Relaxed structures from a DFT study of Mo on Si's site at the Si core of the 90° Shockley partial in SiC (F-43m)

They can include metastable forms and reference structures, such as a clean host or a free molecule. Learned potentials proposed many of the starting structures, and made any amorphous part.

The defect in the dipole's cell (C288MoSi287, charge -1, net moment 3 μB), relaxed in r2SCAN:
576
Lattice="15.0888 -15.1411 0.0158 16.9147 15.1411 -0.0209 0 0 12.3218" pbc="T T T"
Si 17.458 -12.287 0.011
C 12.054 -10.415 0.012
Si 13.836 -9.777 0.01
C 8.442 -7.88 0.019
C 13.822 -7.884 0.008
Si 15.607 -7.254 0.006
C 15.645 -5.365 0.006
C 20.925 -5.382 0.005
Si 22.696 -4.786 0.022
Si 6.598 -4.693 0.014
Si 12.094 -4.711 0.003
Si 17.432 -4.733 0.003
C 22.751 -2.9 0.024
C 27.84 -2.917 0.007
C 6.518 -2.8 0.011
C 17.542 -2.846 0
Si 2.851 -2.2 0.005
C 2.609 -0.31 0.03
C 14.311 -0.312 -0.002
Si 0.806 0.321 0.003
Si 6.052 0.358 0.017
C 16.288 2.213 -0.004
C 27.267 2.158 0.006
Si 18.087 2.843 -0.006
Si 29.042 2.83 -0.005
Si 12.836 2.901 -0.003
C 18.158 4.735 0
C 23.55 4.684 0.029
C 12.872 4.768 0.004
Si 25.352 5.334 0.006
Si 14.634 5.378 0.001
Si 19.952 5.354 0.005
C 9.338 7.243 -0.005
C 14.635 7.256 0.005
C 19.966 7.254 0.003
Si 11.102 7.852 0.018
Si 16.399 7.886 0
Si 21.756 7.889 0.009
C 11.078 9.715 0.046
C 16.356 9.773 -0.005
C 21.727 9.792 -0.001
Si 12.823 10.354 0.005
Si 18.119 10.407 -0.008
Si 14.464 12.907 -0.018
Si 10.938 0.504 0.126
Si 23.543 2.758 0.065
Si 24.519 -2.323 0.17
C 25.055 -0.499 0.606
Si 8.843 0.529 1.141
C 26.589 -0.494 1.317
C 9.466 -2.715 1.378
C 13.051 -12.936 1.547
C 14.737 -10.407 1.549
C 20.032 -10.372 1.53
Si 16.505 -9.771 1.547
C 11.13 -7.886 1.549
C 16.49 -7.886 1.546
C 21.774 -7.883 1.537
Si 12.929 -7.251 1.55
Si 18.26 -7.251 1.543
Si 23.544 -7.293 1.549
C 12.967 -5.351 1.549
C 18.291 -5.37 1.543
Si 20.064 -4.752 1.545
Si 9.37 -4.652 1.516
Si 14.773 -4.728 1.546
C 20.15 -2.869 1.539
C 3.776 -2.823 1.542
C 14.886 -2.836 1.547
Si 16.701 -2.203 1.539
Si 11.366 -2.133 1.519
C 22.173 -0.381 1.49
C 16.946 -0.317 1.525
Si 18.767 0.312 1.497
Si 30.17 0.312 1.512
C 3.261 2.225 1.533
C 13.662 2.227 1.538
C 18.967 2.2 1.528
C 8.459 2.334 1.452
Si 20.797 2.805 1.533
Si 4.985 2.897 1.516
Si 15.438 2.852 1.539
Si 10.214 2.956 1.52
C 15.5 4.739 1.541
C 20.849 4.71 1.543
C 26.244 4.667 1.54
C 10.224 4.802 1.535
Si 6.697 5.401 1.505
Si 11.994 5.384 1.543
Si 17.278 5.366 1.54
C 17.287 7.258 1.541
Si 13.747 7.873 1.546
Si 19.066 7.886 1.541
C 13.709 9.75 1.548
C 19.027 9.781 1.535
Si 15.457 10.394 1.536
Si 20.803 10.421 1.535
C 15.362 12.28 1.524
Si 17.098 12.928 1.522
C 16.882 14.82 1.518
Si 14.813 -12.295 1.551
Si 11.13 -9.802 1.552
Si 7.543 -7.229 1.56
C 23.539 -5.446 1.558
C 7.544 -5.293 1.552
Si 25.288 -4.838 1.625
Si 21.922 -2.271 1.553
Si 26.961 -2.33 1.555
Si 5.549 -2.166 1.562
C 5.327 -0.269 1.609
C 11.788 -0.282 1.579
Si 3.476 0.339 1.563
Si 13.527 0.336 1.554
Si 26.267 2.729 1.553
Si 22.655 5.329 1.569
C 11.988 7.246 1.555
C 22.665 7.252 1.551
C 25.26 -2.995 1.715
C 24.384 2.109 1.657
Si 23.919 0.233 1.869
C 9.179 -0.172 2.867
C 29.275 -0.337 3.011
Si 21.341 0.27 3.019
Si 27.399 0.265 2.964
Si 7.584 2.944 3.008
C 7.581 4.8 3.039
C 15.713 -12.928 3.089
Si 17.464 -12.288 3.092
C 12.05 -10.423 3.09
C 17.395 -10.405 3.086
Si 13.833 -9.781 3.088
Si 19.15 -9.763 3.08
C 8.442 -7.882 3.098
C 13.822 -7.888 3.087
C 19.131 -7.89 3.082
Si 15.606 -7.255 3.085
Si 20.893 -7.274 3.079
Si 10.238 -7.229 3.086
C 15.645 -5.367 3.084
C 20.901 -5.417 3.084
C 10.261 -5.3 3.075
Si 22.666 -4.845 3.092
Si 6.61 -4.667 3.098
Si 12.084 -4.699 3.088
Si 17.431 -4.734 3.083
C 22.674 -3.019 3.089
C 27.843 -2.904 3.102
C 6.444 -2.752 3.104
C 12.174 -2.8 3.095
C 17.538 -2.848 3.08
Si 2.845 -2.204 3.091
Si 14.036 -2.189 3.09
Si 19.326 -2.222 3.077
Mo 8.475 -2.107 3.054
C 2.617 -0.31 3.088
C 14.312 -0.306 3.11
C 19.551 -0.335 3.056
Si 0.818 0.321 3.071
Si 16.116 0.323 3.085
Si 10.922 0.384 3.083
C 16.294 2.212 3.077
C 21.661 2.158 3.096
C 27.242 2.163 3.065
C 5.83 2.336 3.065
C 11.042 2.266 3.057
Si 18.092 2.839 3.073
Si 29.031 2.82 3.061
Si 12.811 2.868 3.075
C 12.855 4.745 3.082
C 18.16 4.732 3.078
C 23.548 4.682 3.129
Si 25.351 5.33 3.087
Si 9.344 5.4 3.071
Si 14.625 5.366 3.081
Si 19.955 5.352 3.083
C 14.629 7.247 3.085
C 9.337 7.253 3.081
C 19.967 7.254 3.081
Si 11.106 7.847 3.101
Si 16.395 7.881 3.081
Si 21.757 7.889 3.087
C 11.087 9.699 3.129
C 16.352 9.769 3.077
C 21.729 9.799 3.078
Si 12.822 10.357 3.094
Si 18.114 10.402 3.075
C 18.008 12.292 3.066
Si 14.458 12.916 3.056
Si 6.024 0.477 3.21
Si 23.533 2.759 3.186
Si 24.354 -2.347 3.267
C 23.846 -0.514 3.731
Si 8.135 0.505 4.237
C 22.307 -0.502 4.404
C 26.732 -0.381 4.548
C 8.442 2.324 4.547
C 13.036 -12.939 4.623
Si 14.807 -12.301 4.628
C 14.733 -10.411 4.629
C 20.031 -10.369 4.627
Si 11.148 -9.78 4.631
Si 16.503 -9.775 4.627
C 11.139 -7.875 4.625
C 16.487 -7.889 4.626
C 21.776 -7.882 4.62
Si 18.257 -7.255 4.622
Si 23.545 -7.284 4.637
Si 7.542 -7.234 4.641
Si 12.934 -7.247 4.626
C 12.972 -5.351 4.623
C 18.286 -5.377 4.623
C 23.541 -5.429 4.644
C 7.543 -5.304 4.636
Si 20.058 -4.765 4.622
Si 9.372 -4.68 4.636
Si 14.776 -4.728 4.625
C 20.136 -2.893 4.62
C 3.757 -2.842 4.642
C 14.892 -2.841 4.624
Si 21.904 -2.327 4.611
Si 26.955 -2.273 4.632
Si 5.511 -2.168 4.642
Si 16.703 -2.204 4.621
C 16.948 -0.319 4.621
Si 3.417 0.332 4.645
Si 13.457 0.343 4.648
Si 18.747 0.315 4.603
Si 30.149 0.309 4.571
C 3.255 2.226 4.62
C 13.648 2.226 4.62
C 18.955 2.205 4.617
Si 15.433 2.847 4.617
Si 20.778 2.819 4.622
Si 26.337 2.808 4.638
Si 4.983 2.902 4.616
Si 10.203 2.904 4.595
C 15.497 4.736 4.621
C 20.841 4.719 4.628
C 26.279 4.711 4.623
C 10.217 4.77 4.607
Si 22.647 5.339 4.65
Si 6.699 5.398 4.591
Si 11.987 5.371 4.625
Si 17.277 5.362 4.619
C 11.985 7.237 4.638
C 17.285 7.253 4.621
C 22.661 7.256 4.632
Si 13.746 7.866 4.627
Si 19.064 7.88 4.621
C 13.711 9.741 4.628
C 19.022 9.773 4.616
Si 15.456 10.395 4.617
Si 20.797 10.412 4.619
C 15.36 12.285 4.603
Si 17.099 12.93 4.604
C 16.884 14.823 4.585
Si 25.297 -4.827 4.684
C 25.275 -2.975 4.74
C 9.46 -2.765 4.716
Si 11.325 -2.147 4.661
C 5.162 -0.291 4.679
C 11.6 -0.261 4.692
C 24.557 2.142 4.742
Si 24.986 0.26 4.954
C 7.833 -0.284 5.96
Si 21.514 0.26 6.049
Si 8.316 -2.139 6.127
C 19.64 -0.338 6.102
C 29.357 -0.34 6.127
Si 27.564 0.264 6.082
C 21.693 2.158 6.138
C 5.876 2.252 6.142
Si 7.59 2.933 6.099
C 7.579 4.789 6.126
Si 9.345 5.387 6.146
Si 14.464 12.907 6.145
C 15.708 -12.928 6.17
Si 17.458 -12.287 6.171
C 12.054 -10.416 6.172
C 17.394 -10.4 6.167
Si 13.835 -9.778 6.171
Si 19.148 -9.745 6.16
C 8.442 -7.884 6.18
C 13.822 -7.884 6.168
C 19.136 -7.872 6.162
Si 15.607 -7.254 6.167
Si 20.904 -7.255 6.16
Si 10.243 -7.249 6.171
C 15.645 -5.365 6.166
C 20.925 -5.382 6.166
C 10.277 -5.344 6.164
Si 22.696 -4.786 6.182
Si 6.597 -4.697 6.175
Si 12.095 -4.716 6.166
Si 17.431 -4.734 6.164
C 22.751 -2.901 6.184
C 27.84 -2.918 6.169
C 6.513 -2.805 6.171
C 12.214 -2.824 6.17
C 17.542 -2.846 6.161
Si 2.85 -2.2 6.182
Si 14.047 -2.198 6.167
Si 19.337 -2.22 6.152
C 2.611 -0.31 6.193
C 14.307 -0.314 6.166
Si 0.807 0.321 6.165
Si 16.104 0.323 6.153
Si 6.055 0.356 6.173
C 16.287 2.212 6.159
C 27.266 2.158 6.167
C 11.078 2.347 6.151
Si 18.086 2.842 6.156
Si 23.543 2.757 6.227
Si 29.042 2.83 6.155
Si 12.832 2.898 6.159
C 18.157 4.734 6.162
C 23.55 4.682 6.191
C 12.869 4.765 6.165
Si 25.351 5.332 6.167
Si 14.633 5.376 6.163
Si 19.952 5.354 6.166
C 9.338 7.242 6.157
C 14.634 7.255 6.167
C 19.965 7.253 6.164
Si 11.102 7.851 6.18
Si 16.398 7.885 6.161
Si 21.755 7.887 6.169
C 11.078 9.714 6.208
C 16.355 9.773 6.158
C 21.725 9.789 6.159
Si 12.823 10.354 6.167
Si 18.118 10.406 6.156
C 18.011 12.296 6.153
Si 24.519 -2.323 6.331
Si 10.926 0.5 6.295
C 25.055 -0.499 6.766
Si 8.824 0.505 7.325
C 26.589 -0.494 7.478
C 9.412 -2.739 7.628
C 8.453 2.319 7.624
C 13.051 -12.936 7.708
Si 14.813 -12.295 7.711
C 14.737 -10.407 7.71
C 20.031 -10.369 7.689
Si 11.131 -9.806 7.715
Si 16.505 -9.772 7.708
C 11.132 -7.893 7.713
C 16.49 -7.886 7.706
C 21.774 -7.882 7.697
Si 12.93 -7.254 7.711
Si 18.26 -7.251 7.703
Si 23.544 -7.293 7.71
Si 7.544 -7.231 7.721
C 12.969 -5.355 7.711
C 18.292 -5.371 7.704
C 23.539 -5.446 7.719
C 7.548 -5.298 7.711
Si 20.064 -4.752 7.705
Si 9.369 -4.667 7.677
Si 14.775 -4.73 7.708
C 20.15 -2.869 7.7
C 3.815 -2.813 7.719
C 14.889 -2.839 7.711
Si 21.922 -2.271 7.714
Si 26.96 -2.33 7.716
Si 11.347 -2.152 7.69
Si 16.702 -2.204 7.701
Si 5.603 -2.146 7.733
C 22.174 -0.381 7.651
C 11.765 -0.298 7.749
C 16.946 -0.318 7.687
Si 3.479 0.342 7.723
Si 13.511 0.328 7.719
Si 18.767 0.311 7.659
Si 30.17 0.312 7.673
C 3.26 2.227 7.693
C 13.654 2.22 7.701
C 18.967 2.201 7.689
Si 26.267 2.729 7.714
Si 15.433 2.849 7.701
Si 20.797 2.805 7.694
Si 4.984 2.901 7.675
Si 10.206 2.947 7.683
C 15.499 4.737 7.703
C 20.849 4.711 7.704
C 26.244 4.666 7.702
C 10.221 4.796 7.697
Si 22.655 5.33 7.73
Si 6.696 5.402 7.666
Si 11.991 5.38 7.704
Si 17.278 5.367 7.701
C 11.987 7.243 7.717
C 17.29 7.259 7.702
C 22.667 7.253 7.712
Si 13.746 7.871 7.708
Si 19.07 7.89 7.702
C 13.709 9.748 7.71
C 19.036 9.787 7.698
Si 15.457 10.394 7.699
Si 20.816 10.43 7.698
C 15.361 12.28 7.687
Si 17.097 12.929 7.688
C 16.883 14.821 7.68
Si 25.287 -4.838 7.786
C 5.336 -0.258 7.771
C 24.384 2.108 7.818
C 25.259 -2.995 7.875
Si 23.919 0.233 8.03
C 9.099 -0.275 9.054
Si 27.399 0.265 9.125
C 15.714 -12.927 9.25
C 17.395 -10.404 9.247
Si 13.834 -9.782 9.25
Si 19.149 -9.761 9.24
C 13.824 -7.889 9.249
C 19.13 -7.889 9.243
Si 15.607 -7.257 9.247
Si 20.893 -7.273 9.239
Si 10.238 -7.232 9.248
C 15.647 -5.368 9.246
C 20.901 -5.416 9.245
C 10.259 -5.306 9.237
Si 12.083 -4.705 9.25
Si 17.432 -4.735 9.244
C 22.674 -3.019 9.25
C 17.541 -2.849 9.241
Si 19.327 -2.222 9.238
Si 8.603 -2.104 9.187
C 2.621 -0.307 9.248
C 19.552 -0.335 9.216
C 29.274 -0.337 9.172
Si 0.82 0.322 9.231
Si 10.875 0.348 9.249
Si 16.114 0.322 9.245
Si 21.342 0.27 9.18
C 11.02 2.239 9.218
C 16.293 2.212 9.238
C 27.242 2.163 9.227
C 5.824 2.351 9.227
Si 18.092 2.841 9.233
Si 29.031 2.819 9.223
Si 7.58 2.948 9.171
Si 12.797 2.854 9.235
C 12.849 4.736 9.243
C 18.163 4.736 9.239
C 7.58 4.802 9.2
Si 25.352 5.329 9.249
Si 9.343 5.4 9.232
Si 14.622 5.362 9.242
Si 19.959 5.359 9.244
C 14.628 7.244 9.246
C 9.336 7.253 9.242
C 19.977 7.266 9.242
Si 16.396 7.881 9.242
Si 21.771 7.905 9.247
C 16.355 9.77 9.238
C 21.76 9.83 9.238
Si 18.12 10.406 9.236
C 18.018 12.296 9.227
Si 14.456 12.916 9.217
Si 17.464 -12.287 9.253
C 12.051 -10.424 9.252
C 8.442 -7.883 9.259
Si 22.666 -4.844 9.252
Si 6.652 -4.637 9.257
C 27.841 -2.904 9.263
C 12.171 -2.807 9.258
C 6.641 -2.669 9.256
Si 2.86 -2.199 9.251
Si 14.033 -2.192 9.251
C 14.308 -0.309 9.27
C 21.662 2.158 9.257
Si 23.533 2.76 9.347
C 23.548 4.683 9.29
Si 11.105 7.846 9.262
C 11.087 9.699 9.29
Si 12.822 10.357 9.255
Si 24.354 -2.347 9.428
Si 6.015 0.5 9.374
C 23.846 -0.514 9.892
Si 8.109 0.515 10.405
C 22.307 -0.501 10.565
C 26.732 -0.381 10.709
Si 30.149 0.309 10.732
C 8.442 2.324 10.705
C 16.884 14.824 10.744
C 13.037 -12.939 10.784
Si 14.807 -12.301 10.789
C 14.734 -10.411 10.79
C 20.029 -10.365 10.79
Si 11.149 -9.781 10.793
Si 16.503 -9.775 10.788
C 11.14 -7.875 10.787
C 16.488 -7.889 10.787
C 21.776 -7.879 10.78
Si 18.257 -7.255 10.783
Si 23.544 -7.282 10.797
Si 7.544 -7.23 10.801
Si 12.935 -7.248 10.787
C 12.973 -5.353 10.785
C 18.287 -5.377 10.785
C 23.541 -5.428 10.805
C 7.548 -5.299 10.797
Si 20.058 -4.765 10.783
Si 25.297 -4.826 10.844
Si 9.365 -4.664 10.786
Si 14.777 -4.73 10.785
C 20.136 -2.892 10.781
C 3.799 -2.831 10.785
C 14.895 -2.843 10.782
C 9.404 -2.736 10.773
Si 21.905 -2.327 10.772
Si 26.955 -2.272 10.793
Si 11.305 -2.153 10.812
Si 16.705 -2.204 10.78
Si 5.569 -2.146 10.791
C 5.162 -0.282 10.841
C 11.59 -0.268 10.849
C 16.949 -0.319 10.78
Si 3.417 0.334 10.807
Si 13.451 0.339 10.804
Si 18.748 0.316 10.763
C 3.254 2.228 10.783
C 13.645 2.223 10.779
C 18.956 2.206 10.777
Si 15.432 2.846 10.776
Si 20.778 2.821 10.782
Si 26.337 2.808 10.799
Si 4.98 2.908 10.78
Si 10.2 2.903 10.756
C 15.497 4.736 10.781
C 20.843 4.722 10.788
C 26.279 4.712 10.784
C 10.217 4.769 10.768
Si 22.648 5.342 10.81
Si 6.697 5.402 10.751
Si 11.986 5.37 10.785
Si 17.278 5.364 10.78
C 11.985 7.236 10.798
C 17.289 7.256 10.781
C 22.664 7.261 10.793
Si 13.746 7.866 10.787
Si 19.069 7.886 10.781
C 13.711 9.741 10.788
C 19.033 9.78 10.776
Si 15.456 10.395 10.776
Si 20.811 10.422 10.777
C 15.36 12.285 10.762
Si 17.098 12.93 10.761
C 25.274 -2.975 10.901
C 24.557 2.142 10.903
Si 24.987 0.26 11.115
C 7.83 -0.273 12.118
Si 8.318 -2.123 12.236
Si 21.515 0.261 12.21
Si 27.564 0.264 12.243
C 15.707 -12.928 12.332
C 17.394 -10.4 12.329
Si 19.148 -9.745 12.323
C 19.136 -7.872 12.324
Si 20.904 -7.254 12.322
Si 10.241 -7.24 12.327
C 10.272 -5.329 12.314
C 12.214 -2.821 12.317
Si 14.048 -2.197 12.32
Si 19.337 -2.219 12.313
C 19.64 -0.338 12.263
C 29.358 -0.34 12.287
Si 16.106 0.324 12.31
C 21.693 2.159 12.299
C 5.877 2.254 12.305
C 11.083 2.353 12.309
Si 7.59 2.94 12.256
C 7.578 4.795 12.284
Si 9.345 5.389 12.306
C 18.011 12.296 12.302
